compound & space group & functional & main component V_zz of the EFG tensor at Zn [×10²¹ V/m²] & EFG asymmetry (Zn) & Zn quadrupolar coupling magnitude [MHz] & max. NQR freq. (Zn) [MHz] & main component V_zz of the EFG tensor at Te [×10²¹ V/m²] & main component V_zz of the EFG tensor at Se [×10²¹ V/m²] \\
\hline
Zn4TeSe3 & P-43m & r2SCAN+rVV10 & -0.048 & 0.00 & 0.140 & 0.042 & 0.00 & 4.72 \\